First-principles data

| crystal | case | theory | remark | Fermi-contact term A_iso for N-14, atom of highest spin density, q = +4 [MHz] |
|---|---|---|---|---|
| O vacancy next to 2 substitutional N on 2 neighboring O sites, near the interface of amorphous SiO₂ on amorphous InGaZnO₄ | 1.3 Å deep in a-InGaZnO₄, measured from interface 1 | HSE06 hybrid DFT | one site in one model; this method missed its lab check | 13.6 |